According to r2SCAN+rVV10, orthorhombic LaBi5 [Cmmm] has a unscreened plasma energy of free electrons of 5.28 eV, a least unscreened plasma energy over polarisations of 4.73 eV, a lowest plasmon of 14.42 eV, a plasmonic quality −ε1/ε2 at 633 nm of 0.61, a sunlight absorbed by an opaque piece of 27 % and a daylight through a 10 nm film of 16 %.
According to DFT (r2SCAN), orthorhombic Sc2TaCo3 [Cmmm] has a unscreened plasma energy of free electrons of 3.66 eV, a least unscreened plasma energy over polarisations of 2.81 eV, a lowest plasmon of 15.72 eV, a sunlight absorbed by an opaque piece of 50 %, a daylight through a 10 nm film of 22 % and a width of hyperbolic range of 0.00 eV.
At the DFT (r2SCAN) level, Sr4Ru3O10 [Cmce] shows a unscreened plasma energy of free electrons of 2.16 eV, a least unscreened plasma energy over polarisations of 0.30 eV, a lowest plasmon of 1.28 eV, a width of clear window above plasmon of 0.22 eV, a sunlight absorbed by an opaque piece of 68 % and a daylight through a 10 nm film of 80 %.
At the DFT (r2SCAN) level, LaTiRh2Al [I-4m2] shows a unscreened plasma energy of free electrons of 3.40 eV, a least unscreened plasma energy over polarisations of 2.45 eV, a lowest plasmon of 10.97 eV, a sunlight absorbed by an opaque piece of 44 %, a daylight through a 10 nm film of 21 % and a width of hyperbolic range of 0.00 eV.
At the DFT (r2SCAN) level, HfZr2NiIr2Al3 [Amm2] shows a unscreened plasma energy of free electrons of 3.67 eV, a least unscreened plasma energy over polarisations of 1.80 eV, a lowest plasmon of 16.94 eV, a sunlight absorbed by an opaque piece of 43 %, a daylight through a 10 nm film of 18 % and a width of hyperbolic range of 0.00 eV.
According to DFT (r2SCAN), tetragonal Sc5RhCu4 [P4/mmm] has a unscreened plasma energy of free electrons of 4.88 eV, a least unscreened plasma energy over polarisations of 4.39 eV, a lowest plasmon of 12.81 eV, a plasmonic quality −ε1/ε2 at 633 nm of 0.45, a sunlight absorbed by an opaque piece of 41 % and a daylight through a 10 nm film of 51 %.
At the DFT (r2SCAN) level, monoclinic Pt6B [C2/c] shows a unscreened plasma energy of free electrons of 5.78 eV, a least unscreened plasma energy over polarisations of 5.35 eV, a plasmonic quality −ε1/ε2 at 633 nm of 0.82, a sunlight absorbed by an opaque piece of 27 %, a daylight through a 10 nm film of 25 % and a width of hyperbolic range of 0.00 eV.
At the DFT (r2SCAN) level, Ti6RhSe2 [P-62m] shows a unscreened plasma energy of free electrons of 3.11 eV, a least unscreened plasma energy over polarisations of 1.97 eV, a lowest plasmon of 10.85 eV, a plasmonic quality −ε1/ε2 at 633 nm of 0.18, a sunlight absorbed by an opaque piece of 39 % and a daylight through a 10 nm film of 21 %.
According to DFT (r2SCAN), tetragonal Y5Rh4Ga [P4/mmm] has a unscreened plasma energy of free electrons of 3.98 eV, a lowest plasmon of 11.55 eV, a plasmonic quality −ε1/ε2 at 633 nm of 0.36, a sunlight absorbed by an opaque piece of 41 %, a daylight through a 10 nm film of 40 % and a width of hyperbolic range of 0.00 eV.
According to r2SCAN+rVV10, monoclinic La3IrNSe [P2_1/m] has a unscreened plasma energy of free electrons of 2.16 eV, a least unscreened plasma energy over polarisations of 1.76 eV, a lowest plasmon of 12.26 eV, a sunlight absorbed by an opaque piece of 69 %, a daylight through a 10 nm film of 52 % and a width of hyperbolic range of 0.00 eV.
At the DFT (r2SCAN) level, monoclinic Ca4PdN [C2/c] shows a unscreened plasma energy of free electrons of 2.45 eV, a least unscreened plasma energy over polarisations of 1.58 eV, a lowest plasmon of 10.00 eV, a plasmonic quality −ε1/ε2 at 633 nm of 0.34, a sunlight absorbed by an opaque piece of 52 % and a daylight through a 10 nm film of 60 %.
According to DFT (r2SCAN), orthorhombic Sc4CCl6 [Pbam] has a unscreened plasma energy of free electrons of 1.88 eV, a least unscreened plasma energy over polarisations of 0.77 eV, a lowest plasmon of 1.40 eV, a width of clear window above plasmon of 0.58 eV, a sunlight absorbed by an opaque piece of 76 % and a daylight through a 10 nm film of 61 %.
At the DFT (r2SCAN) level, rhombohedral CeHf3N4 [R-3m] shows a unscreened plasma energy of free electrons of 4.94 eV, a least unscreened plasma energy over polarisations of 4.71 eV, a lowest plasmon of 2.98 eV, a width of clear window above plasmon of 0.00 eV, a plasmonic quality −ε1/ε2 at 633 nm of 1.3 and a sunlight absorbed by an opaque piece of 31 %.
According to DFT (r2SCAN), rhombohedral MgAg6 [R-3m] has a unscreened plasma energy of free electrons of 8.49 eV, a least unscreened plasma energy over polarisations of 8.28 eV, a lowest plasmon of 6.97 eV, a plasmonic quality −ε1/ε2 at 633 nm of 11, a sunlight absorbed by an opaque piece of 7 % and a daylight through a 10 nm film of 55 %.
At the DFT (r2SCAN) level, tetragonal La2Y2Ag [I4/mmm] shows a unscreened plasma energy of free electrons of 3.56 eV, a least unscreened plasma energy over polarisations of 2.33 eV, a lowest plasmon of 10.89 eV, a plasmonic quality −ε1/ε2 at 633 nm of 0.19, a sunlight absorbed by an opaque piece of 39 % and a daylight through a 10 nm film of 22 %.
At the DFT (r2SCAN) level, Ca3Ni2P3 [Cmcm] shows a unscreened plasma energy of free electrons of 2.26 eV, a least unscreened plasma energy over polarisations of 1.01 eV, a lowest plasmon of 15.72 eV, a sunlight absorbed by an opaque piece of 59 %, a daylight through a 10 nm film of 37 % and a width of hyperbolic range of 0.33 eV.
According to DFT (r2SCAN), monoclinic MoRh2Pt4 [C2/m] has a unscreened plasma energy of free electrons of 4.34 eV, a least unscreened plasma energy over polarisations of 4.06 eV, a plasmonic quality −ε1/ε2 at 633 nm of 0.53, a sunlight absorbed by an opaque piece of 25 %, a daylight through a 10 nm film of 9 % and a width of hyperbolic range of 0.00 eV.
At the DFT (r2SCAN) level, Ag6Zn5 [C2/m] shows a unscreened plasma energy of free electrons of 7.14 eV, a least unscreened plasma energy over polarisations of 6.02 eV, a lowest plasmon of 8.66 eV, a plasmonic quality −ε1/ε2 at 633 nm of 1.1, a sunlight absorbed by an opaque piece of 21 % and a daylight through a 10 nm film of 23 %.
At the DFT (r2SCAN) level, cubic Y6Al2ON [Fm-3m] shows a unscreened plasma energy of free electrons of 3.42 eV, a lowest plasmon of 0.76 eV, a width of clear window above plasmon of 0.06 eV, a plasmonic quality −ε1/ε2 at 633 nm of 0.01, a sunlight absorbed by an opaque piece of 48 % and a daylight through a 10 nm film of 21 %.
According to DFT (r2SCAN), orthorhombic Y2ZnIn3 [Fmmm] has a unscreened plasma energy of free electrons of 4.09 eV, a least unscreened plasma energy over polarisations of 3.94 eV, a lowest plasmon of 12.66 eV, a sunlight absorbed by an opaque piece of 45 %, a daylight through a 10 nm film of 19 % and a width of hyperbolic range of 0.00 eV.
According to DFT (r2SCAN), trigonal Mg2ScS3 [P-3m1] has a unscreened plasma energy of free electrons of 3.18 eV, a least unscreened plasma energy over polarisations of 1.16 eV, a lowest plasmon of 1.50 eV, an interband onset of 1.70 eV, a width of clear window above plasmon of 0.19 eV and a sunlight absorbed by an opaque piece of 70 %.
At the DFT (r2SCAN) level, HfCd [P4/nmm] shows a unscreened plasma energy of free electrons of 4.67 eV, a least unscreened plasma energy over polarisations of 4.10 eV, a lowest plasmon of 13.12 eV, a plasmonic quality −ε1/ε2 at 633 nm of 0.11, a sunlight absorbed by an opaque piece of 42 % and a daylight through a 10 nm film of 23 %.
According to DFT (r2SCAN), orthorhombic HfNbAs [Pnma] has a unscreened plasma energy of free electrons of 3.32 eV, a least unscreened plasma energy over polarisations of 2.89 eV, a lowest plasmon of 20.31 eV, a sunlight absorbed by an opaque piece of 45 %, a daylight through a 10 nm film of 20 % and a width of hyperbolic range of 0.00 eV.
According to DFT (r2SCAN), rhombohedral copper disulfide (CuS2) [R-3m] has a unscreened plasma energy of free electrons of 5.19 eV, a least unscreened plasma energy over polarisations of 4.83 eV, a lowest plasmon of 2.03 eV, a width of clear window above plasmon of 0.00 eV, a plasmonic quality −ε1/ε2 at 633 nm of 1.1 and a sunlight absorbed by an opaque piece of 44 %.
According to DFT (r2SCAN), Mg2AgAu5 [I4/mmm] has a unscreened plasma energy of free electrons of 7.74 eV, a least unscreened plasma energy over polarisations of 7.53 eV, a plasmonic quality −ε1/ε2 at 633 nm of 1.7, a sunlight absorbed by an opaque piece of 20 %, a daylight through a 10 nm film of 40 % and a width of hyperbolic range of 0.00 eV.
According to DFT (r2SCAN), AgAuGa [P-6m2] has a unscreened plasma energy of free electrons of 7.27 eV, a least unscreened plasma energy over polarisations of 6.35 eV, a lowest plasmon of 12.28 eV, a plasmonic quality −ε1/ε2 at 633 nm of 0.89, a sunlight absorbed by an opaque piece of 24 % and a daylight through a 10 nm film of 21 %.
At the r2SCAN+rVV10 level, tetragonal BaCaIr2Si2 [P4mm] shows a unscreened plasma energy of free electrons of 2.89 eV, a lowest plasmon of 11.85 eV, a sunlight absorbed by an opaque piece of 55 %, a daylight through a 10 nm film of 37 %, a width of hyperbolic range of 0.00 eV and a mean interband ε2 from 800 to 2500 nm of 18.
According to DFT (r2SCAN), tetragonal La2MgAl7 [P-4m2] has a unscreened plasma energy of free electrons of 3.97 eV, a least unscreened plasma energy over polarisations of 3.74 eV, a lowest plasmon of 13.08 eV, a plasmonic quality −ε1/ε2 at 633 nm of 0.07, a sunlight absorbed by an opaque piece of 37 % and a daylight through a 10 nm film of 17 %.
At the DFT (r2SCAN) level, hexagonal Y3IrAu2In3 [P-62m] shows a unscreened plasma energy of free electrons of 3.61 eV, a least unscreened plasma energy over polarisations of 2.76 eV, a lowest plasmon of 12.75 eV, a sunlight absorbed by an opaque piece of 47 %, a daylight through a 10 nm film of 23 % and a width of hyperbolic range of 0.00 eV.
At the DFT (r2SCAN) level, hexagonal Y2Ni12P7 [P-6] shows a unscreened plasma energy of free electrons of 1.94 eV, a least unscreened plasma energy over polarisations of 1.24 eV, a lowest plasmon of 19.93 eV, a plasmonic quality −ε1/ε2 at 633 nm of 0.00, a sunlight absorbed by an opaque piece of 46 % and a daylight through a 10 nm film of 33 %.
At the DFT (r2SCAN) level, hexagonal Mg4RhIrIn2 [P-6m2] shows a unscreened plasma energy of free electrons of 5.28 eV, a least unscreened plasma energy over polarisations of 4.50 eV, a lowest plasmon of 12.99 eV, a plasmonic quality −ε1/ε2 at 633 nm of 0.12, a sunlight absorbed by an opaque piece of 37 % and a daylight through a 10 nm film of 32 %.
At the DFT (r2SCAN) level, Ca2Pt3Ge5 [Ibam] shows a unscreened plasma energy of free electrons of 3.38 eV, a least unscreened plasma energy over polarisations of 3.28 eV, a lowest plasmon of 16.03 eV, a plasmonic quality −ε1/ε2 at 633 nm of 0.17, a sunlight absorbed by an opaque piece of 43 % and a daylight through a 10 nm film of 29 %.